Formula & Case & Functional & Remark & Energy barrier for the surface reaction from the adsorbed initial state [eV] \\
\hline
the reaction H2* → 2 H* on Mo(110) precovered with 10.7 H per nm² & 1.12 nm² cell & rev-vdW-DF2 & this method missed its lab check on clean surfaces' barriers; it may split as it lands; the top lies below the separated reactants or products & -0.02 \\
step with initial state cyclo[C(C(C)(CH$_3$))CHCHC(CO)CHCH]* and final state cyclo[C(C(C)(CH$_3$))CHCHC(C)CHCH]* + O* on Ru (10$\bar{1}$1) & - & r2SCAN+rVV10//rev-vdW-DF2 & the same calculation in rev-vdW-DF2 missed its lab check & 1.14 \\